Computed values

r2SCAN+rVV10 predicts that 8H-carborundum has an elastic shear modulus of 203 GPa and a Young's modulus of 470 GPa. Experiment gives SiC (phase not stated) a shear modulus of 169 GPa (296 K, listed among synthetic fibers) and a Young's modulus of 420 GPa (297 K, CVD).
r²SCAN gives HoB6 in Pm-3m a crystallographic density Dx of 5.63 g/cc, an energy above the convex hull of competing phases of 40 meV per atom and a N(EF) of 0.11 per eV per atom. Experimentally, it has a density of 5.56 g/cm³ (cubic, theoretical density).
r²SCAN gives the Ca₃ZnO₄ (313̄) surface in Cm an E_surf of 0.8 J m-2.
r²SCAN gives Pd₆Ag₅Ga in Immm a ρph(300 K) along the best-conducting direction (r2SCAN, SOC-corrected where applicable) of 3.29 μΩ-cm.
r2SCAN with the coupling to phonons predicts that TiAlGe in Cmcm has a Sommerfeld coefficient γ (r2SCAN, SOC-corrected where applicable) of 3.56 mJ/(mol K²).
r2SCAN+U predicts that Ni₅(SO₃)₄Br₂ in P1̄ has a compression modulus of 65 GPa.
r2SCANh, of the electrons alone, at long wavelengths gives LiCaAlN₂ in P2₁/c a refractive index anisotropy (Δn) of 0.072 and a refractive index of 2.145.
r2SCAN+rVV10 gives silicon monoselenide (SiSe) in Pnma a ΔHf of 0.0 eV/atom.
r²SCAN predicts that a (010)-oriented surface of strontium hafnium oxide (SrHfO₃) in Pnma has an E_surf of 1.3 J m-2.
derived from AMSET without the carriers' screening of phonons (r2SCAN's bands fitted to HSE06's, with spin-orbit coupling), and from the phonons' Boltzmann equation (r2SCAN) predicts that olivine-type Mg₂SiS₄ has a ZT_max (n-type, T = 600 K, κph scaled from 300 K) of 0.070.
r²SCAN gives Nb₆Co₇ mu phase a compression modulus of 201 GPa.
HSE predicts that MgZn₇Se₈ in F4̄3m has an a-axis lattice thermal conductivity at 300 K (BTE, HSE06) of 12.56 W m-1 K-1, a BTE-calculated LTC along the b axis at 300 K using HSE06 of 12.56 W m-1 K-1, a lattice thermal conductivity along the c axis at 300 K (BTE, HSE06) of 12.56 W m-1 K-1, a HSE06 BTE mean free path Λ50 at 50% thermal conductivity accumulation at 300 K of 115.0 nm, a HSE06-BTE average κ_lat at 300 K with no isotope scattering of 13.16 W m-1 K-1 and a relative weight of the four-phonon channel in the scattering of phonons that carry heat, from HSE06-based Boltzmann transport at 300 K of 14.0 %.
r2SCAN+rVV10 predicts that shandite-type Pd₃Tl₂S₂ has a ħω_p,a of 2.95 eV, a Drude plasma frequency for E ∥ b of 2.95 eV, an ωp (E ∥ c) of 2.76 eV and an ωp (maximum over directions) of 2.95 eV.
HSE predicts that YZnPO in R-3m has a ΔHf of -2.0 eV/atom.
r2SCAN+rVV10 predicts that Mg₄ZnO₅ in C2/m has a net magnetic moment μ of 0.0 Bohr magnetons per atom.
r²SCAN gives the CaNi₂Zn₃ (213̄1) surface in P6/mmm (no spin) an E_surf of 1.3 J m-2.